Calculated properties

Q: What does harmonic transition-state theory on rev-vdW-DF2 give for the reaction CH3C(C)CH* → CH3CC* + CH* on Al/Ni-terminated NiAl(110) (remark: this method missed its lab check on barriers)?
A: The 200 °C forward rate constant, log10(k/s⁻¹) is 1.6, the 300 °C forward rate constant, log10(k/s⁻¹) is 3.6, the 400 °C forward rate constant, log10(k/s⁻¹) is 5.1 and the 300 °C reverse rate constant per site at unit coverages, log10(k/s⁻¹) is 3.9.

Task: estimate the harmonic transition-state theory on rev-vdW-DF2 result for the CH2CHCH2O + O → CHCHCH2O + OH reaction with all species adsorbed on Co(0001) (remark: this method missed its lab check on barriers).
Answer: log10 k_fwd (s⁻¹ per site, unit coverages) at 200 °C 1.4, log10 k_fwd (s⁻¹ per site, unit coverages) at 300 °C 3.5, log10 k_fwd (s⁻¹ per site, unit coverages) at 400 °C 4.9 and 300 °C reverse rate constant per site at unit coverages, log10(k/s⁻¹) 6.1

Task: estimate the harmonic transition-state theory on r2SCAN+rVV10//rev-vdW-DF2 result for *CH3CHCH → *CH2CHCH + *H on the N/Ti-terminated TiN(100) facet (remark: the same calculation in rev-vdW-DF2 missed its lab check on barriers).
Answer: 200 °C forward rate constant, log10(k/s⁻¹) -0.8, 300 °C forward rate constant, log10(k/s⁻¹) 1.4, 400 °C forward rate constant, log10(k/s⁻¹) 2.9 and 300 °C reverse rate constant per site at unit coverages, log10(k/s⁻¹) 7.4

Task: estimate the harmonic transition-state theory on r2SCAN+rVV10//rev-vdW-DF2 result for the CCHCHO + O → CCHCO + OH reaction with all species adsorbed on Cu(111) (remark: the same calculation in rev-vdW-DF2 missed its lab check on barriers).
Answer: log10 k_fwd (s⁻¹ per site, unit coverages) at 200 °C 1.4, log10 k_fwd (s⁻¹ per site, unit coverages) at 300 °C 3.7, log10 k_fwd (s⁻¹ per site, unit coverages) at 400 °C 5.3 and 300 °C reverse rate constant per site at unit coverages, log10(k/s⁻¹) 4.8

Task: estimate the harmonic transition-state theory on rev-vdW-DF2 result for the fragmentation of adsorbed SiF3CH3 into CH3 and SiF3 adspecies on Si-terminated TiSi2(111), Strukturbericht C54 (remark: this method missed its lab check on barriers).
Answer: 200 °C forward rate constant, log10(k/s⁻¹) -5.1, 300 °C forward rate constant, log10(k/s⁻¹) -2.2, 400 °C forward rate constant, log10(k/s⁻¹) -0.2, 300 °C reverse rate constant per site at unit coverages, log10(k/s⁻¹) -1.2 and common logarithm of the reaction probability per molecule striking the surface from the gas at 300 °C -15.6

Task: estimate the harmonic transition-state theory on optB88-vdW//rev-vdW-DF2 result for the reaction H2* → 2 H* on Ru(0001) precovered with 1.3 chd per nm² (1.59 nm² cell, chd: 1,3-cyclohexadiene) (remark: the same calculation in rev-vdW-DF2 missed its lab check on clean surfaces' barriers; the search may have missed a lower arrangement of the layer).
Answer: 200 °C forward rate constant, log10(k/s⁻¹) 13.0, 300 °C forward rate constant, log10(k/s⁻¹) 13.1, 400 °C forward rate constant, log10(k/s⁻¹) 13.1, 300 °C reverse rate constant per site at unit coverages, log10(k/s⁻¹) 8.0 and decadic logarithm of the reactive sticking coefficient at 300 °C in the absence of blocking by the layer 0.0

Task: estimate the harmonic transition-state theory on RPBE//rev-vdW-DF2 result for the surface reaction MoO(NH)(OH)Cl(ads) → MoO(OH)Cl(ads) + NH(ads) on Mo/N-terminated β-Mo2N(001).
Answer: 200 °C forward rate constant, log10(k/s⁻¹) -2.6, 300 °C forward rate constant, log10(k/s⁻¹) 0.2, 400 °C forward rate constant, log10(k/s⁻¹) 2.1 and 300 °C reverse rate constant per site at unit coverages, log10(k/s⁻¹) 2.9

Q: What does harmonic transition-state theory on rev-vdW-DF2 give for the elementary step TaNCl3* → TaCl3* + N* over the nitrogen-terminated (10-11) facet of ε-phase TaN (remark: this method missed its lab check on barriers; the saddle is mainly another motion than the bond's breaking)?
A: The 200 °C forward rate constant, log10(k/s⁻¹) is -5.9, the 300 °C forward rate constant, log10(k/s⁻¹) is -2.7, the 400 °C forward rate constant, log10(k/s⁻¹) is -0.4 and the 300 °C reverse rate constant per site at unit coverages, log10(k/s⁻¹) is 5.0.

Task: estimate the harmonic transition-state theory on r2SCAN+rVV10//rev-vdW-DF2 result for NBN(ads) → BN(ads) + N(ads) on the Rh(211) surface (remark: the same calculation in rev-vdW-DF2 missed its lab check on barriers; the barrier may be too low, as DFT didn't follow the whole path; the slab's lower magnetic state isn't used).
Answer: 200 °C forward rate constant, log10(k/s⁻¹) 6.9, 300 °C forward rate constant, log10(k/s⁻¹) 7.9, 400 °C forward rate constant, log10(k/s⁻¹) 8.7 and 300 °C reverse rate constant per site at unit coverages, log10(k/s⁻¹) 2.4

Q: What does harmonic transition-state theory on rev-vdW-DF2 give for the reaction AlF* + H* → Al* + HF* on Al-terminated γ-TiAl(110) (remark: this method missed its lab check on barriers; the saddle has no imaginary mode on a rigid slab)?
A: The log10 k_fwd (s⁻¹ per site, unit coverages) at 200 °C is -15.4, the log10 k_fwd (s⁻¹ per site, unit coverages) at 300 °C is -10.3, the log10 k_fwd (s⁻¹ per site, unit coverages) at 400 °C is -6.7 and the 300 °C reverse rate constant per site at unit coverages, log10(k/s⁻¹) is 11.1.

Task: estimate the harmonic transition-state theory on r2SCAN+rVV10//rev-vdW-DF2 result for the reaction SiCl2N(CH3)2* → N(CH3)2* + SiCl2* on Si-terminated NbSi2(10-12) (remark: the same calculation in rev-vdW-DF2 missed its lab check on barriers).
Answer: 200 °C forward rate constant, log10(k/s⁻¹) 6.8, 300 °C forward rate constant, log10(k/s⁻¹) 8.0, 400 °C forward rate constant, log10(k/s⁻¹) 8.9 and 300 °C reverse rate constant per site at unit coverages, log10(k/s⁻¹) 9.1

Task: estimate the harmonic transition-state theory on RPBE//rev-vdW-DF2 result for the reaction AlCpI* → Al(Cp)* + I* on Al/Ir-terminated IrAl(110) (remark: the saddle has no imaginary mode on a rigid slab; close to its periodic image, so may depend on the cell's size).
Answer: 200 °C forward rate constant, log10(k/s⁻¹) 2.0, 300 °C forward rate constant, log10(k/s⁻¹) 3.8, 400 °C forward rate constant, log10(k/s⁻¹) 5.0 and 300 °C reverse rate constant per site at unit coverages, log10(k/s⁻¹) -2.1

Task: estimate the harmonic transition-state theory on optB88-vdW//rev-vdW-DF2 result for the reaction MoO2(acac)2* → MoO2(CH3C(O)CHC(CH2)O)(acac)* + H* on Mo(321) (acac: acetylacetonate) (remark: the same calculation in rev-vdW-DF2 missed its lab check on barriers).
Answer: 200 °C forward rate constant, log10(k/s⁻¹) 11.7, 300 °C forward rate constant, log10(k/s⁻¹) 11.9, 400 °C forward rate constant, log10(k/s⁻¹) 12.1, 300 °C reverse rate constant per site at unit coverages, log10(k/s⁻¹) -2.2 and common logarithm of the reaction probability per molecule striking the surface from the gas at 300 °C 0.0

Task: estimate the harmonic transition-state theory on rev-vdW-DF2 result for the reaction SiH3Cl* → SiH3* + Cl* on Co/Si-terminated CoSi(100) (remark: this method missed its lab check on barriers; it probably has a faster way to split).
Answer: 200 °C forward rate constant, log10(k/s⁻¹) 8.7, 300 °C forward rate constant, log10(k/s⁻¹) 9.4, 400 °C forward rate constant, log10(k/s⁻¹) 9.9, 300 °C reverse rate constant per site at unit coverages, log10(k/s⁻¹) 8.7 and common logarithm of the reaction probability per molecule striking the surface from the gas at 300 °C 0.0

Task: estimate the harmonic transition-state theory on rev-vdW-DF2 result for loss of one I atom from adsorbed AlClI to the surface, forming AlCl* and I*, on Al-terminated CuAl2(001) (θ phase) (remark: this method missed its lab check on barriers; the saddle has no imaginary mode on a rigid slab).
Answer: 200 °C forward rate constant, log10(k/s⁻¹) 9.0, 300 °C forward rate constant, log10(k/s⁻¹) 9.6, 400 °C forward rate constant, log10(k/s⁻¹) 10.0 and 300 °C reverse rate constant per site at unit coverages, log10(k/s⁻¹) 10.9

Q: What does harmonic transition-state theory on RPBE//rev-vdW-DF2 give for the reaction MoH2Cp2* → MoH2(cyclo[CCHCHCHCH])(Cp)* + H* on Si-terminated Mo5Si3(110) (remark: the saddle has no imaginary mode on a rigid slab; the reactant is unbound in this method, so this means little)?
A: The 200 °C forward rate constant, log10(k/s⁻¹) is 4.1, the 300 °C forward rate constant, log10(k/s⁻¹) is 5.6 and the 400 °C forward rate constant, log10(k/s⁻¹) is 6.6.

Q: What does harmonic transition-state theory on rev-vdW-DF2 give for the reaction Hdmap* → dmap* + H* on Ni(111) (Hdmap: 1-dimethylamino-2-propanol, dmap: 1-dimethylamino-2-propoxide) (remark: this method missed its lab check on barriers)?
A: The 200 °C forward rate constant, log10(k/s⁻¹) is 7.3, the 300 °C forward rate constant, log10(k/s⁻¹) is 8.1, the 400 °C forward rate constant, log10(k/s⁻¹) is 8.7, the 300 °C reverse rate constant per site at unit coverages, log10(k/s⁻¹) is 1.3 and the common logarithm of the reaction probability per molecule striking the surface from the gas at 300 °C is -0.6.

Q: What does harmonic transition-state theory on rev-vdW-DF2 give for the reaction Al(CH2CHCH2)I* → AlI* + CH2CHCH2* on Al/Rh-terminated RhAl(110) (remark: this method missed its lab check on barriers)?
A: The 200 °C forward rate constant, log10(k/s⁻¹) is 9.2, the 300 °C forward rate constant, log10(k/s⁻¹) is 9.8, the 400 °C forward rate constant, log10(k/s⁻¹) is 10.2 and the 300 °C reverse rate constant per site at unit coverages, log10(k/s⁻¹) is 7.3.

Q: What does harmonic transition-state theory on optB88-vdW//rev-vdW-DF2 give for the reaction Ir(MeCp)* → Ir* + (MeCp)* on Ir(211) (remark: the same calculation in rev-vdW-DF2 missed its lab check on barriers; DFT didn't follow the whole path; the saddle is mainly another motion than the bond's breaking)?
A: The 200 °C forward rate constant, log10(k/s⁻¹) is -0.2, the 300 °C forward rate constant, log10(k/s⁻¹) is 2.1, the 400 °C forward rate constant, log10(k/s⁻¹) is 3.8 and the 300 °C reverse rate constant per site at unit coverages, log10(k/s⁻¹) is 3.2.

Q: What does harmonic transition-state theory on optB88-vdW//rev-vdW-DF2 give for the reaction CNH2* → NH2* + C* on Si-terminated MnP-type RhSi(011) (axes b < a < c) (remark: the same calculation in rev-vdW-DF2 missed its lab check on barriers)?
A: The 200 °C forward rate constant, log10(k/s⁻¹) is -1.2, the 300 °C forward rate constant, log10(k/s⁻¹) is 1.3, the 400 °C forward rate constant, log10(k/s⁻¹) is 3.0 and the 300 °C reverse rate constant per site at unit coverages, log10(k/s⁻¹) is -0.1.

Task: estimate the harmonic transition-state theory on optB88-vdW//rev-vdW-DF2 result for the surface reaction Ni(PF3)4(a) → Ni(PF3)3(a) + PF3(a) over Ni-terminated Ni2Si(100) (δ phase, axes b < a < c) (remark: the same calculation in rev-vdW-DF2 missed its lab check on barriers; the barrier may be too low, as DFT didn't follow the whole path; no saddle, as the path falls straight to the products; a reactant or product has no intact minimum).
Answer: 200 °C forward rate constant, log10(k/s⁻¹) 11.0, 300 °C forward rate constant, log10(k/s⁻¹) 11.0, 400 °C forward rate constant, log10(k/s⁻¹) 11.1 and common logarithm of the reaction probability per molecule striking the surface from the gas at 300 °C -0.5

Q: What does harmonic transition-state theory on optB88-vdW//rev-vdW-DF2 give for the reaction SiF3* → SiF2* + F* on Si-terminated TaSi2(10-12) (remark: the same calculation in rev-vdW-DF2 missed its lab check on barriers)?
A: The 200 °C forward rate constant, log10(k/s⁻¹) is 8.8, the 300 °C forward rate constant, log10(k/s⁻¹) is 9.6 and the 400 °C forward rate constant, log10(k/s⁻¹) is 10.3.

Task: estimate the harmonic transition-state theory on rev-vdW-DF2 result for dissociation of adsorbed SiFCH3 into SiCH3* and F* on Si-terminated t-MoSi2(112) (tetragonal) (remark: this method missed its lab check on barriers).
Answer: 200 °C forward rate constant, log10(k/s⁻¹) 5.5, 300 °C forward rate constant, log10(k/s⁻¹) 6.8 and 400 °C forward rate constant, log10(k/s⁻¹) 7.6

Q: What does harmonic transition-state theory on optB88-vdW//rev-vdW-DF2 give for the dissociation of SiH2OC(CH3)(CHC(CH3)(O))* into acac* and SiH2* on Si-terminated PtSi(011) (b < a < c setting) (acac: acetylacetonate) (remark: the same calculation in rev-vdW-DF2 missed its lab check on barriers; a much lower path may exist)?
A: The 200 °C forward rate constant, log10(k/s⁻¹) is 1.7, the 300 °C forward rate constant, log10(k/s⁻¹) is 4.0, the 400 °C forward rate constant, log10(k/s⁻¹) is 5.6 and the 300 °C reverse rate constant per site at unit coverages, log10(k/s⁻¹) is 6.3.

Q: What does harmonic transition-state theory on optB88-vdW//rev-vdW-DF2 give for dissociation of adsorbed SiH2Cl into SiHCl* and H* on Si-terminated t-WSi2(112) (tetragonal) (remark: the same calculation in rev-vdW-DF2 missed its lab check on barriers)?
A: The 200 °C forward rate constant, log10(k/s⁻¹) is 6.4, the 300 °C forward rate constant, log10(k/s⁻¹) is 7.4, the 400 °C forward rate constant, log10(k/s⁻¹) is 8.0 and the 300 °C reverse rate constant per site at unit coverages, log10(k/s⁻¹) is 5.0.

Q: What does harmonic transition-state theory on optB88-vdW//rev-vdW-DF2 give for dissociation of adsorbed SiCl3I into SiCl2I* and Cl* on Si-terminated CoSi2(111) (remark: the same calculation in rev-vdW-DF2 missed its lab check on barriers)?
A: The 200 °C forward rate constant, log10(k/s⁻¹) is 1.6, the 300 °C forward rate constant, log10(k/s⁻¹) is 3.7, the 400 °C forward rate constant, log10(k/s⁻¹) is 5.1, the 300 °C reverse rate constant per site at unit coverages, log10(k/s⁻¹) is -2.9 and the common logarithm of the reaction probability per molecule striking the surface from the gas at 300 °C is -8.2.

Q: What does harmonic transition-state theory on rev-vdW-DF2 give for the dissociation of adsorbed HfNBr2 into adsorbed HfBr2 and N on Hf/N-terminated HfN(100) (remark: this method missed its lab check on barriers; the program warned about an electronic state)?
A: The 200 °C forward rate constant, log10(k/s⁻¹) is -20.2, the 300 °C forward rate constant, log10(k/s⁻¹) is -14.4, the 400 °C forward rate constant, log10(k/s⁻¹) is -10.4 and the 300 °C reverse rate constant per site at unit coverages, log10(k/s⁻¹) is 6.9.

Task: estimate the harmonic transition-state theory on RPBE//rev-vdW-DF2 result for the reaction Ni(Me-amd)2* + H* → Ni(Me-amd)* + HMe-amd* on Ni/Si-terminated NiSi(111) (HMe-amd: N,N'-dimethylacetamidine, Me-amd: N,N'-dimethylacetamidinate).
Answer: log10 k_fwd (s⁻¹ per site, unit coverages) at 200 °C -1.6, log10 k_fwd (s⁻¹ per site, unit coverages) at 300 °C 1.1, log10 k_fwd (s⁻¹ per site, unit coverages) at 400 °C 3.1 and 300 °C reverse rate constant per site at unit coverages, log10(k/s⁻¹) -7.9

Q: What does harmonic transition-state theory on RPBE//rev-vdW-DF2 give for the reaction SiHN(C(CH3)(NCH3))(CH3)* → SiN(C(CH3)(NCH3))(CH3)* + H* on Sc/Si-terminated ScSi(010) (axes c < a < b) (remark: the program warned about an electronic state)?
A: The 200 °C forward rate constant, log10(k/s⁻¹) is 9.2, the 300 °C forward rate constant, log10(k/s⁻¹) is 9.9, the 400 °C forward rate constant, log10(k/s⁻¹) is 10.5 and the 300 °C reverse rate constant per site at unit coverages, log10(k/s⁻¹) is 7.4.

Q: What does harmonic transition-state theory on optB88-vdW//rev-vdW-DF2 give for the dissociation of adsorbed Ta(CH2) into adsorbed Ta and adsorbed CH2 on the Al-terminated Al3Ta(110) surface (remark: the same calculation in rev-vdW-DF2 missed its lab check on barriers; the saddle has no imaginary mode on a rigid slab)?
A: The 200 °C forward rate constant, log10(k/s⁻¹) is -4.4, the 300 °C forward rate constant, log10(k/s⁻¹) is -1.6, the 400 °C forward rate constant, log10(k/s⁻¹) is 0.4 and the 300 °C reverse rate constant per site at unit coverages, log10(k/s⁻¹) is 4.6.

Q: What does harmonic transition-state theory on r2SCAN+rVV10//rev-vdW-DF2 give for the SiH4 + F → SiH3 + HF reaction with all species adsorbed on W(110) (remark: the same calculation in rev-vdW-DF2 missed its lab check on barriers; probably too high; only an estimate, as no saddle converged)?
A: The log10 k_fwd (s⁻¹ per site, unit coverages) at 200 °C is -1.2, the log10 k_fwd (s⁻¹ per site, unit coverages) at 300 °C is 1.6 and the log10 k_fwd (s⁻¹ per site, unit coverages) at 400 °C is 3.6.

Q: What does harmonic transition-state theory on r2SCAN+rVV10//rev-vdW-DF2 give for *CH3C → *CH2C + *H on the Si/Ti-terminated Ti5Si3(0001) facet (remark: the same calculation in rev-vdW-DF2 missed its lab check on barriers; run without spin, with rev-vdW-DF2's change with spin added; the program warned about an electronic state; the barrier may be too low, as DFT didn't follow the whole path)?
A: The 200 °C forward rate constant, log10(k/s⁻¹) is 5.3, the 300 °C forward rate constant, log10(k/s⁻¹) is 6.6, the 400 °C forward rate constant, log10(k/s⁻¹) is 7.6 and the 300 °C reverse rate constant per site at unit coverages, log10(k/s⁻¹) is -1.4.